Calculated properties

Task: estimate the DFT (PBEsol) result for LiBiCl<sub>6</sub> in P312.
Answer: elastic stiffness coefficient c<sub>33</sub> 33.43 GPa, elastic stiffness coefficient c<sub>44</sub> 4.72 GPa, Hill-averaged Poisson ratio 0.307, polycrystalline longitudinal elastic wave velocity v<sub>l</sub> 2.661 km s⁻¹, polycrystalline transverse sound velocity 1.404 km s⁻¹ and Debye temperature (elastic) 161.1 K

Q: What does DFT (PBEsol) give for Ru<sub>6</sub>GeSi<sub>2</sub> in P-62m?
A: The elastic stiffness coefficient c<sub>33</sub> is 397.3 GPa, the elastic stiffness coefficient c<sub>44</sub> is 143.9 GPa, the Hill-averaged Poisson ratio is 0.336, the polycrystalline longitudinal elastic wave velocity v<sub>l</sub> is 6.262 km s⁻¹, the polycrystalline transverse sound velocity is 3.111 km s⁻¹ and the Debye temperature (elastic) is 436.3 K.